* YSeO3F (P2_1/m, monoclinic), -0.75% uniaxial strain along [100]: DFT-r2SCAN energy relative to the unstrained cell 0.461 meV/atom, uniaxial stress, positive in tension -1.170 GPa
* Al4PAsSb2 (R3m, rhombohedral), +3.6% shear strain between [1-100] and [11-20]: DFT-PBEsol energy relative to the unstrained cell 3.782 meV/atom, shear stress 1.333 GPa
* SnGeS4 (I-4), +4.5% biaxial strain in the (100) plane: PET-OMAD-S (machine-learned potential) energy relative to the unstrained cell 12.26 meV/atom, mean in-plane stress, positive in tension 1.607 GPa
* Au3Na2KSbP (R3m, rhombohedral), +1.6% biaxial strain in the (0001) plane, other dimensions held: r²SCAN+rVV10 energy relative to the unstrained cell 2.942 meV/atom, mean in-plane stress, positive in tension 1.149 GPa
* hcp Al (P63/mmc), -1.6% uniaxial strain along [0001]: MS2 (remark: doubtful) energy relative to the unstrained cell 1.684 meV/atom
* BeO (F-43m), +3% biaxial strain in the (001) plane, other dimensions held: DFT-PBEsol energy relative to the unstrained cell 17.41 meV/atom, mean in-plane stress, positive in tension 13.21 GPa
* D022 tantalum trialuminide, -1% biaxial strain in the (001) plane: MACE-MPA-0 (machine-learned potential) energy relative to the unstrained cell 3.728 meV/atom, mean in-plane stress, positive in tension -4.000 GPa
* FeSi-type RuGe, +2.25% biaxial strain in the (111) plane: DFT-PBEsol energy relative to the unstrained cell 16.85 meV/atom, mean in-plane stress, positive in tension 8.215 GPa
* ZrSSe (P3m1, trigonal), +1% biaxial strain in the (0001) plane: vdW-DF energy relative to the unstrained cell 2.159 meV/atom, mean in-plane stress, positive in tension 1.264 GPa
* KClF6 (R-3, rhombohedral), +0.75% uniaxial strain along [11-20]: DFT-PBEsol energy relative to the unstrained cell 0.035 meV/atom, uniaxial stress, positive in tension 0.111 GPa
* In2LiNaTe4 (I-4, tetragonal), +3% shear strain between [001] and [100]: DFT-PBEsol energy relative to the unstrained cell 1.042 meV/atom, shear stress 0.317 GPa
* 33R-silicon carbide (R3m, rhombohedral), -1% biaxial strain in the (11-20) plane: Tersoff (force field) energy relative to the unstrained cell 3.540 meV/atom, mean in-plane stress, positive in tension -5.889 GPa
* Al2GeSe (I-42d, tetragonal), +3% biaxial strain in the (001) plane, other dimensions held: DFT-PBEsol energy relative to the unstrained cell 16.68 meV/atom, mean in-plane stress, positive in tension 3.538 GPa
* B19 IrMo (Pmma, orthorhombic), -3% uniaxial strain along [001], other dimensions held: DFT-r2SCAN (remark: doubtful) energy relative to the unstrained cell 26.49 meV/atom
* ZnBeTe2 (R3m, rhombohedral), -1.2% biaxial strain in the (0001) plane: DFT-PBEsol energy relative to the unstrained cell 3.068 meV/atom, mean in-plane stress, positive in tension -1.461 GPa
* tantalum phosphide (I4_1md, tetragonal), -1.6% biaxial strain in the (001) plane: MACE-MPA-0 (machine-learned potential) energy relative to the unstrained cell 10.52 meV/atom, mean in-plane stress, positive in tension -6.864 GPa
* half-Heusler titanium cobalt antimonide (F-43m, cubic), -2% uniaxial strain along [110]: PET-OMAD-S (machine-learned potential) energy relative to the unstrained cell 3.725 meV/atom, uniaxial stress, positive in tension -3.649 GPa
* rock-salt gallium nitride, +4.5% biaxial strain in the (110) plane: GFN1-xTB (tight binding) energy relative to the unstrained cell 25.73 meV/atom, mean in-plane stress, positive in tension 7.960 GPa
* ordered Sn0.125Si0.875 (P3m1, trigonal), +1.2% biaxial strain in the (0001) plane: PET-MAD-S 1.6 (machine-learned potential) energy relative to the unstrained cell 3.462 meV/atom, mean in-plane stress, positive in tension 2.085 GPa
* Cd6Te5Se (Cm, monoclinic), +2.25% biaxial strain in the (010) plane, other dimensions held: DFT-PBEsol energy relative to the unstrained cell 9.528 meV/atom, mean in-plane stress, positive in tension 1.954 GPa
* TiHf2Te6 (P-3m1, trigonal), +2% biaxial strain in the (0001) plane, other dimensions held: r²SCAN+D3(BJ)-ATM (remark: doubtful) energy relative to the unstrained cell 7.312 meV/atom
* Cs3H2F (Immm, orthorhombic), +0.75% biaxial strain in the (001) plane: DFT-PBEsol energy relative to the unstrained cell 0.271 meV/atom, mean in-plane stress, positive in tension 0.199 GPa
* AlGa2ScN4 (P-42m, tetragonal), -1.6% biaxial strain in the (100) plane: PET-OMat-S (machine-learned potential) energy relative to the unstrained cell 4.111 meV/atom, mean in-plane stress, positive in tension -3.471 GPa
* Ag4Zn2Si2Se3S5 (P1), +1.5% uniaxial strain along [100]: DFT-r2SCAN energy relative to the unstrained cell 1.272 meV/atom, uniaxial stress, positive in tension 1.239 GPa
* ordered Mg0.75Zn0.25O (Pmm2, orthorhombic), +1.5% biaxial strain in the (001) plane: WC energy relative to the unstrained cell 2.448 meV/atom, mean in-plane stress, positive in tension 2.253 GPa
* PtPdW (Cmcm, orthorhombic), +1.2% biaxial strain in the (100) plane: PET-MAD-S 1.6 (machine-learned potential) energy relative to the unstrained cell 6.976 meV/atom, mean in-plane stress, positive in tension 5.964 GPa
* Pd3ScMg2 (P4/mmm, tetragonal), +1.5% uniaxial strain along [110]: PET-OMAD-S (machine-learned potential) energy relative to the unstrained cell 0.954 meV/atom, uniaxial stress, positive in tension 1.367 GPa
* wurtzite boron arsenide (P6_3mc, hexagonal), -1.5% uniaxial strain along [0001]: DFT-r2SCAN energy relative to the unstrained cell 3.898 meV/atom, uniaxial stress, positive in tension -6.072 GPa
* ZnSiSb2 (I-42d), -0.5% biaxial strain in the (100) plane: optB88-vdW energy relative to the unstrained cell 0.371 meV/atom, mean in-plane stress, positive in tension -0.400 GPa
* RbKLi2Se2 (P4mm), -3% biaxial strain in the (110) plane: DFT-r2SCAN energy relative to the unstrained cell 9.023 meV/atom, mean in-plane stress, positive in tension -2.022 GPa
* SnGeSi6 (P-42m), -1.2% biaxial strain in the (001) plane: DFT-r2SCAN energy relative to the unstrained cell 3.244 meV/atom, mean in-plane stress, positive in tension -1.969 GPa
* chromium disilicide (Fddd, orthorhombic), +2% biaxial strain in the (001) plane: DFT-PBEsol energy relative to the unstrained cell 9.102 meV/atom, mean in-plane stress, positive in tension 6.037 GPa